Computed values

- alpha-quartz SiO2 (P3_221), carbon–fluorine defect pair (C(O)–F(i)), charge -1, atom: F with 1 C at 1.46 Å, part of the defect: HSE06 ΔSCF on r2SCAN geometries (remark: such values missed their lab check, which had only other elements) F 1s core-level binding energy shift relative to substitutional F on the O site in charge state +1 -6.50 eV
- InGaZnO4 (P2/m), zinc vacancy defect, ordered cations, spin moment of 1 μB in the +1 charge state and 0 μB in the 0 charge state: r2SCAN (remark: one charge is never the lowest (negative U)) configuration coordinate displacement ΔQ for the +1/0 transition 3.43 amu^½ Å, peak atomic displacement for the +1/0 charge-state pair 0.31 Å